Calculated properties

K$_{2}$MoF$_{6}$ (P$\bar{3}$m1)
functional: r²SCAN+U
remark: the magnetic order is undecided
net magnetization: 0.22 μB/atom

FeRuTe4 (P2/m)
functional: r2SCAN meta-GGA
shear modulus: 76.8 GPa
E-modulus: 185 GPa

Pd$_{3}$BrCl$_{5}$ (Cm)
functional: PET-MAD, harmonic (on a structure that the potential relaxed and DFT didn't)
lowest zone-center optical phonon frequency (MLIP, imaginary shown as negative): 18 cm⁻¹
highest Γ-point phonon frequency without LO-TO splitting (machine-learning potential): 318 cm⁻¹
lowest cell-doubling zone-boundary phonon frequency (MLIP, imaginary modes shown as negative): -1 cm⁻¹
highest phonon wavenumber calculated with a machine-learning force field: 328 cm⁻¹

VTcB$_{2}$ (I4$_{1}$md)
functional: r2SCAN meta-GGA
mean atomic volume: 9.3 Å³/atom

CsFeWCl$_{7}$ (P4$_{2}$/mmc)
functional: r²SCAN+rVV10
mean atomic volume: 25.1 Å³/atom

AuCdSn$_{3}$ (R3m)
functional: r2SCAN meta-GGA
mean atomic volume: 28.6 Å³/atom

LaTh$_{2}$O$_{4}$N (R3m)
functional: r2SCAN meta-GGA
density: 8.96 g/cc
energy relative to competing phases: 13 meV per atom
atomization energy per atom: 7.49 eV/atom

MnCoBe$_{2}$ (Fm$\bar{3}$m)
functional: r2SCAN meta-GGA
mean atomic volume: 9.3 Å³/atom

Cs$_{2}$CoCl$_{5}$ (P4/mmm)
functional: r²SCAN+U+rVV10
density: 3.31 g/cc
energy relative to competing phases: 55 meV per atom

K2VCl4F2 (C2/m)
functional: r²SCAN+rVV10
density: 2.57 g/cc
energy relative to competing phases: -14 meV per atom
atomization energy per atom: 3.91 eV/atom

CuNiO$_{2}$ (I4$_{1}$/amd)
functional: r²SCAN+U
maximum on-site magnetic moment: 1.68 μB
saturation magnetization: 0.00 T
absolute spin polarisation at the Fermi level: 0.0 %
ferromagnetic stabilization energy relative to the lowest competing magnetic order: -37 meV per magnetic atom

Li$_{3}$Ni$_{3}$CoO$_{8}$ (R$\bar{3}$m)
functional: r2SCAN meta-GGA
net magnetization: 0.13 μB/atom